Calculated properties

InAl₃P₂Sb₂ (space group Cm), -1% equibiaxial strain in (001) by GGA-PBEsol (remark: without LO-TO splitting) => highest-frequency Γ mode without LO–TO splitting 433 cm⁻¹
ScAl₅N₆ (space group P3m1), -1.5% equibiaxial strain in (0001) by r²SCAN (remark: without LO-TO splitting) => highest-frequency Γ mode without LO–TO splitting 876 cm⁻¹